DFT results

We ran rev-vdW-DF2 on the reaction Rh(CH2CHCH2)(CO)2* → Rh(CH2CHCH)(CO)2* + H* on Rh(111) precovered with 7.9 CO per nm² (1.01 nm² cell) (remark: the barrier may be too high, as the path starts above the reactants' lowest state; the layer rearranges into a higher form than its reference, and a lower one may exist) and found that its carbon-hydrogen distance in the activated complex (bond being broken) is 1.66 Å, its absolute value of the transition-state imaginary frequency, frozen slab is 676 cm⁻¹, its q_Bader(ads) at the TS is 0.28 e and its ZPE correction to E_a,fwd is -0.17 eV.

When the reaction O-H* + ZrCl4 → O-ZrCl3* + HCl (first ligand exchange) on hydroxylated anatase TiO2(001), with 4.7 terminal OH per nm² (1.28 nm² cell) is calculated with transition-state theory on RPBE//r2SCAN+rVV10 (remark: r2SCAN+rVV10 missed its lab check on barriers), the log10 r (r in s⁻¹ per free site), from the gas phase at 1 Torr and 200 °C is -10.8, the log10 r (r in s⁻¹ per free site), from the gas phase at 1 Torr and 300 °C is -8.8 and the log10 r (r in s⁻¹ per free site), from the gas phase at 1 Torr and 400 °C is -7.5.

When H in an interstitial position adjacent to a vacancy on the O sublattice in hafnium zirconate (HfZrO₄) (Pc) (O site, CN = 2 Hf + 2 Zr, ⟨d⟩ = 2.19 Å, M = 0 μB (q = -1) and 1 μB (q = -2), metastable geometry for q = -2) is calculated with HISS + one-dimensional multiphonon theory with HSE06 coupling (remark: from an extrapolated curve; such values missed their lab check badly, and real capture can be far faster), the electron-capture cross section of the -1 charge state at 300 K, direct multiphonon process is 1.1e-16 cm².

We ran RPBE on rescaled r2SCAN geometries on (111) cleavage through a layer of substitutional Mn on Cu sites in copper (Cu) (Fm3̄m) (Mn areal density 9.04 nm⁻², i.e. 1 per 2 in-plane primitive cells, uncharged cell, interlayer spacing 2.06 Å at the cut) (remark: the same calculation in r2SCAN missed its lab check) and found that its relaxed ΔW_sep per Mn atom (bulk-to-surface E_seg, negative if embrittling) is 0.10 eV and its relaxed (W_sep − W_sep,pure)/W_sep,pure is 6.4 %.

We ran DFT-LDA on polar orthorhombic (Pca21) HfO2 with Sn on 6.25% of the cation sites ((001) film at 0% biaxial strain, one quasi-random Hf30Sn2O64 cell, uniform polarization reversal with oxygen crossing the cation planes, through Pbcm) (remark: the same calculation in r2SCAN+rVV10 missed its lab check; real films switch at far lower fields) and found that its intrinsic coercive field from the maximum slope of the switching path, forward is 17.8 MV/cm and its intrinsic coercive field from max. dE/dP along the path, backward switching is 17.8 MV/cm.

We ran DD-r2SCAN on Ir on the Si site in zincblende SiGe (ordered-alloy cell, N↑ − N↓ equivalent to 0 μB with defect charge +1 and 1 μB with defect charge 0) (remark: such values missed their lab check) and found that its vertical emission energy for recombination of a conduction band electron with the defect in charge state +1 is 0.48 eV, its Franck-Condon photoionization energy for electron release from charge 0 is 0.70 eV, its vertical PL energy, valence band hole captured by the defect at q = 0 is 0.40 eV and its E_abs for hole photoemission to the valence band from q = +1 (vertical) is 0.62 eV.

We ran rev-vdW-DF2//r2SCAN+rVV10 on the reaction C2H5* → H* + C2H4(g) (β-hydride elimination; the group's β H atom goes to a surface Sb atom that is three or more bonds from its site) at two bonded surface atoms (Ga-C2H5 and bare Sb) on otherwise clean GaSb(110) surface (lateral cell area of 1.58 nm²) (remark: not checked against measurements) and found that its activation energy is 1.89 eV and its reverse barrier from the adsorbed products is 0.05 eV.

When an O atom (bonded to 2 In and 2 Ga; 2.44 Å from the defect) at an O vacancy holding one H (charge +1; as H on metal; the missing O was bonded to 3 In and 1 Ga; nearest metals Ga at 2.0 Å, In at 2.1 Å, In at 2.2 Å, In at 2.4 Å and In at 3.6 Å) in non-crystalline In-Ga oxide of metal composition In:Ga = 3:1 is calculated with r²SCAN (remark: such values missed their lab check; a learned potential made the glass; the sign means little, as η is near 1), the electric quadrupole coupling constant C_Q of the O-17 nucleus is 3.25 MHz and the quadrupole asymmetry parameter η is 0.91.

When an ordered monolayer of the carboxylic acid C12H25NO2 (R-COOH → RCOO* + H*, R = 11-aminoundecyl, H* on a surface anion) on bare m-ZrO₂(1̄11) surface (1-molecule cell, 2.25 molecules/nm²) is calculated with rev-vdW-DF2 (remark: this kind of calculation missed its lab check; such changes were mostly too negative), the vacuum level shift ΔE_vac on coating, excluding band bending is -0.69 eV.

We ran DD-PBE0 on HSE06 geometries on a substitutional Bi atom adjacent to a substitutional Au atom in elemental silicon (Si) (charge +1, spin 3/2, about C3v symmetry, nucleus: Si with 4 Si at 2.35 to 2.36 Å, 5.69 Å from the atom with the most spin, mean of 3 alike) (remark: the ground state is unsure; the isotropic part lacks core polarization) and found that its isotropic ²⁹Si hyperfine parameter A_iso is -6.21 MHz and its ²⁹Si dipolar hyperfine coupling T (A∥ = a_iso + 2T) is -1.76 MHz.

We ran PBEsol ΔSCF on r2SCAN+rVV10 geometries on a surface Ta atom (bonded to 10 Ta, and to 2 F and S of the adsorbate; 0.1 Å above the adsorbate-free surface's top heavy atom) beside reacted SF6 (split into FS (on Ta) and 5 × F (on Ta)) on clean Ta(110) surface (at a coverage of 0.81/nm²) (remark: its lab check passed, but had no case like this; other products may be lower) and found that its E_B(Ta 4f7/2) (E_F = 0, calibrated to one experimental line) is 22.68 eV and its Ta 4f7/2 CLS relative to the substrate component is 1.12 eV.

We ran HSE on Y on the Hf site adjacent to Al on the Hf site in polar orthorhombic hafnium(IV) oxide (Pca2₁) (minimum-energy configuration at every charge state) (remark: not checked against measurements) and found that its formation energy relative to the unstrained crystal at -1.5% hydrostatic volume strain, defect charge 0 is 134 meV, its formation energy relative to the unstrained crystal at +1.5% hydrostatic volume strain, defect charge 0 is -142 meV, its change in defect formation energy at -2% biaxial strain in the (001) plane for charge state 0 is 113 meV, its change in defect formation energy at +2% biaxial strain in the (001) plane for charge state 0 is -221 meV, its ΔE^f (q = 0, σ ∥ [100], ε = -1%) is -10 meV and its ΔE^f (q = 0, σ ∥ [100], ε = +1%) is -3 meV.

We ran RPBE + harmonic transition-state theory on rescaled r2SCAN geometries and vibrations on an extra H atom in amorphous Cu60Zr40 (mean over cells, no tunneling) (remark: the same calculation in r2SCAN missed its lab check on diffusion barriers; for H in metallic glasses such barriers are mostly above the measured ones; a learned potential made the glass; may be off by several orders of magnitude) and found that its log10 diff. coeff. (m²/s) at 25 °C is -18.3, its log10 diff. coeff. (m²/s) at 100 °C is -15.9 and its log10 diff. coeff. (m²/s) at 400 °C is -11.6.

We ran ωB97X-D3(BJ) on the gas-phase protolysis Ta(OH)2I3 + H2O → Ta(OH)3I2 + HI and found that its ΔS_TS (298 K, 1 bar, singlet, step 1 of 2, vs. separated reactants) is -161.9 J/(mol K) and its ZPE(TS) − ΣZPE(separated reactants) for step 1 of 2 on the singlet path is 7.2 kJ/mol.

We ran GGA-PBEsol on the band of the symmetric Si-C stretch of CH3 bonded to Si (mixed with the symmetric Si-O stretch of O bonded to two Si; one mode per cell) at the reacting site before the step O-SiMe3* + WF6 → O-WF5* + SiMe3F (earlier: SiMe3(NMe2) binds at O-H and loses NMe2 as HNMe2) on Q³ α-cristobalite SiO₂(101) surface (4.9 SiOH nm⁻²) (A_cell = 1.6 nm²) (remark: not checked against measurements; less sure, as it couples to atoms that were held; rough, from few k-points) and found that its infrared intensity per cell, sum of the two in-plane polarizations is 9.0 km/mol.

We ran r2SCAN+rVV10 on rev-vdW-DF2 geometries on an ordered monolayer of the alcohol C8H18O (R-OH → RO* + H*, R = octyl, H* on a surface anion) on clean β-Ga₂O₃ (010) surface (2-molecule cell, 2.91 molecules/nm²) (remark: this kind of calculation missed its lab check; such changes were mostly too negative; includes a rearrangement of the surface) and found that its vacuum level shift ΔE_vac on coating, excluding band bending is -0.01 eV.

When the gas-phase dissociation VCpF → VCp + F is calculated with ωB97M-V//ωB97X-D3(BJ) (remark: not checked against measurements), the bond dissociation energy (BDE) at 0 K is 6.70 eV.

When the step N₂O* → N₂* + O* on DMBD-precovered Ru(0001) (1.3 DMBD/nm²) (1.59 nm² cell, dmbd: 2,3-dimethylbutadiene) is calculated with optB88-vdW//rev-vdW-DF2 (remark: not checked against measurements), the Δ_rE for separately adsorbed species is -2.97 eV.

We ran PBEsol (partly with r2SCAN force constants) + T-matrix and Boltzmann transport on Hf on the Si site in beta-trisilicon tetranitride (charge state -2, free-carrier scattering neglected, defect concentration 1 × 10²⁰ cm⁻³, directionally averaged) (remark: the same calculation in r2SCAN missed its lab check on dopants that give free carriers; the defect's scattering is probably a little low; this method makes the pure crystal's conductivity far too high) and found that its lattice thermal conductivity (LTC) at T = 200 K is 50.6 W/m·K, its lattice thermal conductivity (LTC) at T = 400 K is 35.0 W/m·K and its lattice thermal conductivity (LTC) at T = 600 K is 27.5 W/m·K.

We ran rev-vdW-DF2 on the band of the Hf-N stretch of N bonded to two C and Hf (mixed with the rock of CH3 bonded to N; symmetric N-C stretch of CH3 bonded to N; one mode per cell) at the reacting site after the step Hf(NMe2)4 → Hf(NMe2)3* + NMe2* on pristine Ge(100) in the p(2×2) asymmetric-dimer structure (A_cell = 1.3 nm²) (remark: the product may have lower forms) and found that its average interatomic distance in the bonds that stretch is 2.007 Å.

When the reaction Ni(iPr-amd)2(g) + 2 SiH4(g) → NiSi2(s) + 2 CH3CH(CH3)NCHCH3(g) + 2 CH3CHCH2(g) + H2(g) + 2 NH3(g) (iPr-amd: N,N'-diisopropylacetamidinate) is calculated with ωB97M-V with measured sublimation enthalpies and rev-vdW-DF2's formation energy of the solid (remark: this method missed its lab check), the reaction enthalpy at 298 K is -1.79 eV.

We ran r²SCAN on Ge interstitial in hydrogenated amorphous silicon (a-Si:H, 10 at.% H) (E_F = E_g/2 above the VBM) (remark: not checked against measurements; a learned potential made the glass; no lower charge was tried) and found that its ground-state charge state is 0.00 e.

When an N vacancy near the interface of SiO2 on the polar faces of Al0.25Ga0.75N (5.9 Å into the Al0.25Ga0.75N from interface 2, the N face, (000-1), of Al0.25Ga0.75N against SiO2, at a site bonded to 2 Al + 2 Ga) is calculated with HISS (remark: one site in one model; shallow levels aren't counted), the most stable defect charge state with the Fermi energy at the valence-band maximum of Al₀.₂₅Ga₀.₇₅N is 3 e and the q (E_F at Al₀.₂₅Ga₀.₇₅N CBM) is -1 e.

We ran r²SCAN on a N self-interstitial adjacent to In on the Ga site in gallium mononitride (GaN) (overall spin moment 1 μB when the defect charge is 0, 0 μB when it is -1) (remark: the pair isn't bound at some charges; such energies were too low in their lab check) and found that its Franck-Condon photoionization energy for electron release from charge -1 is 1.09 eV and its vertical PL energy, valence band hole captured by the defect at q = -1 is 1.28 eV.